DFT results

DFT (r2SCAN) gives tetragonal Rh₂PdGa₂ [P4/mbm] an ε″ (interband, 3 eV) of 7.5 and an ε″ (interband, 5 eV) of 6.2.

DFT (r2SCAN) gives hexagonal La₆CoGa₂ [P6̄2m] an ε″ (interband, 3 eV) of 11 and an ε″ (interband, 5 eV) of 5.1.